Calculated properties

an interstitial O2 molecule in amorphous Ga-Zn oxide (Ga:Zn = 1:2) (charge -1, as a superoxide ion, with O bonded to Zn at 2.12 Å, Zn at 2.14 Å, and O bonded to Ga at 2.14 Å) was studied in r2SCAN (remark: a learned potential made the glass), where its distance between the two bonded oxygen atoms equals 1.333 Å, its highest harmonic vibrational frequency of the defect atoms (host fixed) equals 1148 cm^-1 and its average Bader charge of those O atoms equals -0.40 e.

Within transition-state theory on PBEsol with r²SCAN+rVV10's prefactor, a single N adatom on a bare TiO2 anatase (101) slab (remark: the same calculation in r2SCAN+rVV10 missed its lab check on barriers) is found to have a k_hop,2 per path, second-easiest direction (T = 25 °C) of 1.2e-32 s⁻¹, a k_hop,2 per path, second-easiest direction (T = 100 °C) of 1.5e-23 s⁻¹, a k_hop,2 per path, second-easiest direction (T = 250 °C) of 3.6e-13 s⁻¹ and a k_hop,2 per path, second-easiest direction (T = 400 °C) of 2.1e-07 s⁻¹.

La on Zr's site next to Ta on Hf's site in HfZrO4 in Pc (polar orthorhombic phase, Hf and Zr in alternate (001) planes, charge -1, spin 1/2, about C1 symmetry, nucleus: O with 1 Hf at 2.07 Å, 2 Zr at 2.19 to 2.20 Å and 1 Ta at 2.30 Å, 2.3 Å from the atom with the most spin) was studied in HSE06, where its ¹⁷O isotropic hyperfine coupling constant equals 0.20 MHz, its axial component of the ¹⁷O hyperfine tensor, (A∥ − A_iso)/2 equals -3.23 MHz, its net unpaired spin inside the atomic Voronoi polyhedron equals 0.032 electrons and its Np↑ − Np↓ in the atom's PAW sphere equals 0.007 electrons.

the gas-phase formation of HfCl3F and SiClF3 from HfCl4 and SiF4 via ligand exchange was studied in CCSD(T)//ωB97X-D3(BJ) (remark: not checked against measurements), where its heat of reaction ΔH at 298 K equals 39.6 kJ mol⁻¹.